We ran SevenNet-l3i5 (machine-learned potential) on Cs4TlNbBr12 in R-3m and found that its formation energy from the elements is -1.34 eV per atom.
We ran PW91 on MgPbZn3S5 in R3m and found that its formation energy from the elements is -0.85 eV per atom.
We ran TPSS on β-quartz GeO2 in P6222 (remark: doubtful: it includes the strain energy of another functional's geometry) and found that its formation energy from the elements is -1.64 eV per atom. In the lab, GeO2 (phase not stated) shows a formation enthalpy of -551 kJ/mol (298 K).
When Ga4P2AsSb in R3m is calculated with GGA-PBE, the formation energy from the elements is -0.28 eV per atom.
When marcasite-type ruthenium diarsenide in Pnnm is calculated with AM05, the formation energy from the elements is -0.42 eV per atom.
When double perovskite Cs2AgInF6 is calculated with GGA-PBEsol, the formation energy from the elements is -2.36 eV per atom.
When TaHfWC3 in Imm2 is calculated with GGA-PBE, the formation energy from the elements is -0.52 eV per atom.
When sodium lanthanum titanate (NaLaTi2O6) in P4/mmm is calculated with SevenNet-0 (machine-learned potential), the formation energy from the elements is -3.08 eV per atom.
We ran DFT-LDA on ZrWSi2 in P-6m2 and found that its formation energy from the elements is -0.26 eV per atom.
We ran GGA-PBEsol on Ge2ZrHfO6 in Pmm2 and found that its formation energy from the elements is -2.31 eV per atom.
When Ca2BiTaO6 in Pmm2 is calculated with r²SCAN+rVV10, the formation energy from the elements is -2.63 eV per atom.
When Al4PAs3 in Cm (Cm order with 46% unlike pairs) is calculated with PET-OMAD-S (machine-learned potential), the formation energy from the elements is -0.46 eV per atom.